DFT results

vacant O site near the boundary between non-crystalline HfO2 and non-crystalline SiO2 (model 2), within non-crystalline HfO2, 1.0 Å from interface no. 1; r2SCAN (remark: one site in one model; shallow levels aren't counted; a lower structure may be missing); stable charge state at the VBM of amorphous HfO2 2 e; stable charge state at the CBM of amorphous HfO2 0.00 e